First-principles data

We ran r²SCAN on La3AuO6 (P2/m) and found that its calculated hydrostatic deformation potential of the lowest direct gap (dE/d ln V) is -3.30 eV and its bulk modulus B is 116 GPa.